Formula  Symmetry  Case  Method  Result
MoIrCo3Ni3  No. 115  Pt-for-Ni substitution (Pt_Ni) (next to 4 Co, 4 Ir and 4 Ni), substituted fraction x = 1/12  PBEsol  a-axis length 3.585 Å; cell parameter along the c axis 7.152 Å; mean dopant-site bond length (CN = 12) 2.583 Å; change in average atomic volume 1.484 %
CuGa2AsS2  No. 119  Zn-for-Ga substitution (Zn_Ga), substituted fraction x = 1/10  PBEsol  a-axis length 3.833 Å; cell parameter along the c axis 16.09 Å; mean dopant-site bond length (CN = 4) 2.370 Å; change in average atomic volume -0.171 %
AuSn2Sb  No. 166  -  PBEsol  a-axis length 4.192 Å; cell parameter along the c axis 19.79 Å; mass density 9.197 g/cm³; average nearest-neighbor distance ⟨dNN⟩ 2.879 Å; shortest nearest-neighbor distance 2.825 Å
Pd6SiSb2  No. 189  -  r2SCAN  a-axis length 6.908 Å; cell parameter along the c axis 3.590 Å; mass density 10.19 g/cm³; average nearest-neighbor distance ⟨dNN⟩ 2.550 Å; shortest nearest-neighbor distance 2.463 Å